Calculated properties

| Formula | System | Method | Remark | ¹¹⁵In quadrupolar coupling constant C_Q [MHz] |
|---|---|---|---|---|
| underdense amorphous InGaZnO4 of density 5.53 g/cm³ | In atom (bonded to 5 O; 2.70 Å from the defect) at an O vacancy (charge 0; the missing O was bonded to 3 In and 1 Ga; nearest metals In at 1.5 Å, Ga at 1.8 Å, In at 2.6 Å, In at 2.7 Å and Ga at 3.2 Å) | LAK on r²SCAN geometries | such values missed their lab check, which had only other elements; a learned potential made the glass; includes a lasting rearrangement of the glass | -254 |